{"formula": "Cr3 Hf5 N4 Zn4", "sg": "Cm", "xc": "MACE-MPA-0 (machine-learned potential)", "remark": "doubtful: the cell and its end members may not have kept one structure", "ΔH_mix relative to Cr2ZnN (P63/mmc) and Hf2ZnN (P63/mmc) [meV per atom]": 19.75}